Computed values

With HISS, we obtain for COS (R3m) (at 3 GPa) a computed smallest direct gap of 6.402 eV.
Calculations on N2S3O2 (C2/c) with rev-vdW-DF2 yield a formation energy of -0.27 eV/atom.
Calculations on PtCo₆Ni (No. 187) with LDA yield a magnetic moment of 1.32 μB/atom.
With PBEsol, we obtain for BiZnPd₅ (No. 123) (under biaxial strain of +3% in the (001) plane, other dimensions fixed) an energy relative to the unstrained cell of 25.70 meV/atom and a mean in-plane stress, positive in tension of 7.604 GPa.
Calculations on BiAcK₂Te₄ (No. 10) with PET-MAD-S 1.6 (machine-learned potential) yield a lowest optical phonon at the zone centre (negative if imaginary) of 24.85 cm⁻¹.
Calculations on C7H7IO4 (P-1) with r²SCAN+D3(BJ) yield a computed band gap of 2.59 eV.
With r²SCAN, we obtain for MnCu₂SiSSe₃ (No. 8) (with the lattice vectors of Cu₂CdSiSSe₃) a mean distance to the nearest neighbour of 2.295 Å and a mean distance from the Mn site to its 4 nearest neighbours of 2.563 Å.
Calculations on Al₂Ba₃O₆ (No. 139) with r²SCANh yield a computed band gap of 2.75 eV.